Simulation summary

Formula; Space group; Functional; Result; lab value
Rb2NdYSe4; P2/m; r2SCAN+rVV10 shifted to the HSE06 gap; "refractive index at 589 nm (perpendicular to the ab plane) 2.31; refractive index at 589 nm (along b) 2.47; refractive index at 589 nm (along a) 2.47"; -
V₅TlSe₈; Cm; r2SCAN shifted to the HSE06 gap; "refractive index at 589 nm (along c) 2.96; refractive index at 589 nm (along b) 3.33; refractive index at 589 nm (perpendicular to the bc plane) 3.44"; -
C₇H₆ClNO₂; P1̄; r2SCAN+rVV10 shifted to the HSE06 gap; "refractive index at 589 nm (at 30° from a) 1.52; refractive index at 589 nm (at 44° from b) 1.85; refractive index at 589 nm (at 35° from c) 2.05"; -
SnO (tin(II) oxide); Pbcm; r2SCAN+rVV10 shifted to the HSE06 gap; "refractive index at 589 nm (along a) 2.68; refractive index at 589 nm (along b) 2.83; refractive index at 589 nm (along c) 2.89"; SnO (P4/nmm): refractive index 2.78 (at 589 nm)
Pu₂AgK₃O₉; P3̄m1; r2SCAN shifted to the HSE06 gap; "refractive index at 589 nm (across c) 3.00; refractive index at 589 nm (along c) 3.30"; -
AlMnF₅; Cmcm; r2SCAN+U shifted to the HSE06 gap; "refractive index at 589 nm (along a) 1.43; refractive index at 589 nm (along b) 1.42; refractive index at 589 nm (along c) 1.42"; -
Ta₇BiO₁₉; P6₃22; r2SCAN shifted to the HSE06 gap with spin–orbit coupling; "refractive index at 589 nm (across c) 2.32; refractive index at 589 nm (along c) 2.36"; -
TiCo₃O₈; P6₃mc; r2SCAN+U shifted to the HSE06 gap; "refractive index at 589 nm (across c) 3.19; refractive index at 589 nm (along c) 3.00"; -
Cs2TiP4O13; P-1; r2SCAN shifted to the HSE06 gap; "refractive index at 589 nm (at 47° from b) 1.64; refractive index at 589 nm (at 38° from c) 1.67; refractive index at 589 nm (at 34° from a) 1.71"; -
PaLiI₆; C2; r2SCAN+rVV10 shifted to the HSE06 gap; "refractive index at 589 nm (at 9° from a) 2.35; refractive index at 589 nm (along b) 2.39; refractive index at 589 nm (nearly perpendicular to the ab plane) 2.39"; -
SrPdS2; Cmcm; r2SCAN shifted to the HSE06 gap; "refractive index at 589 nm (along a) 3.36; refractive index at 589 nm (along b) 2.41; refractive index at 589 nm (along c) 3.29"; -
ordered SnTe₀.₂₅S₀.₇₅; Pm; r2SCAN+rVV10 shifted to the HSE06 gap; "refractive index at 589 nm (at 3° from c) 4.79; refractive index at 589 nm (along b) 5.23; refractive index at 589 nm (nearly perpendicular to the bc plane) 5.83"; -
CaNi2(P2O7)2; P1; r2SCAN+U shifted to the HSE06 gap; "refractive index at 589 nm (at 36° from b) 1.16; refractive index at 589 nm (at 34° from a) 1.77; refractive index at 589 nm (at 42° from c) 1.99"; -
MoInK₂F₆; Pmmn; r2SCAN+U shifted to the HSE06 gap; "refractive index at 589 nm (along a) 1.70; refractive index at 589 nm (along b) 1.67; refractive index at 589 nm (along c) 1.61"; -
Na3MnRh2S6; C2/m; r2SCAN shifted to the HSE06 gap; "refractive index at 589 nm (at 40° from c) 2.19; refractive index at 589 nm (along b) 3.83; refractive index at 589 nm (at 22° from a) 3.84"; -
Mn₅SbP₆O₂₄; P1; r2SCAN+U shifted to the HSE06 gap; "refractive index at 589 nm (at 42° from c) 1.76; refractive index at 589 nm (at 4° from b) 1.83; refractive index at 589 nm (at 30° from a) 1.86"; -